DFT results

Q: What does DD-r2SCANH give for Tb2PbTe4 (P2/m, monoclinic) (remark: 4f levels left out)?
A: The calculated band gap is 1.80 eV.
Experiment gives Tb2PbTe4 (phase not stated) a band gap of 0.49 eV.

Q: What does r2SCAN+rVV10 give for LiSnCl3 (R3c)?
A: The calculated band gap is 3.99 eV.

Task: estimate the r2SCANh result for orthorhombic FeNdO3 (remark: 4f levels left out).
Answer: calculated band gap 3.08 eV
In the lab, it shows an optical gap of 2.06 eV (orthorhombic).

Task: estimate the DD-r2SCANH with spin-orbit coupling result for Tl3BO3 (P63/m).
Answer: calculated band gap 2.48 eV

Task: estimate the r2SCAN+rVV10 result for Hg2TeS (Pna21, orthorhombic).
Answer: calculated band gap 0.00 eV

Task: estimate the an optimally tuned hybrid result for SiN2 (Pa-3, cubic).
Answer: calculated band gap 7.28 eV

Q: What does r2SCANh give for RhIn7Cu8Se8S8 (C2, monoclinic)?
A: The calculated band gap is 0.00 eV.

Task: estimate the DFT-HSE06 result for tarapacaite (CrK2O4).
Answer: calculated band gap 4.50 eV

Task: estimate the evGW0 result for MgBe2Se3 (Cc).
Answer: calculated band gap 4.52 eV

Task: estimate the DFT-r2SCAN result for Li2CuCoO4 (P2/m).
Answer: calculated band gap 0.33 eV

Q: What does DFT-r2SCAN give for W7Ta24Zr (Fm-3m, cubic)?
A: The calculated band gap is 0.00 eV.

Q: What does DFT-HSE06 give for BeZn3S4 (R3m, rhombohedral)?
A: The calculated band gap is 3.88 eV.

Q: What does DFT-HSE06 give for Hf3Ba2O8 (C2/m, monoclinic)?
A: The calculated band gap is 5.70 eV.

Task: estimate the DFT-HSE06 result for MoAg2Br6 (R-3, rhombohedral).
Answer: calculated band gap 0.31 eV

Task: estimate the DFT-HSE06 result for WCd8Hg7Se8S8 (P1, triclinic).
Answer: calculated band gap 0.00 eV

Task: estimate the PBE0 result for MoAl6Lu17O36 (P1, triclinic).
Answer: calculated band gap 4.31 eV

Task: estimate the G0W0 with spin-orbit coupling result for Bi2In4S9 (P21/m).
Answer: calculated band gap 2.29 eV

Q: What does DFT-r2SCAN give for ReTeSe (F-43m, cubic)?
A: The calculated band gap is 0.29 eV.

Q: What does DFT-HSE06 give for Al8Ag7NaO16 (P-6m2, hexagonal)?
A: The calculated band gap is 2.97 eV.

Q: What does r2SCAN0 give for orthorhombic TaBiO4?
A: The calculated band gap is 5.61 eV.
As measured, TaBiO4 (phase not stated) has a band gap of 2.7 eV.

Q: What does DD-r2SCANH with spin-orbit coupling give for RbCu2TaSe4 (Ama2)?
A: The calculated band gap is 3.11 eV.

Task: estimate the G0W0 with spin-orbit coupling result for NbLaCaSrO6 (Pc, monoclinic).
Answer: calculated band gap 5.77 eV

Q: What does r2SCAN+rVV10 give for Bi2Ba3Se6 (C2/m, monoclinic)?
A: The calculated band gap is 1.28 eV.

Task: estimate the G0W0 with spin-orbit coupling result for Bi2In2Se5 (P3m1).
Answer: calculated band gap 0.43 eV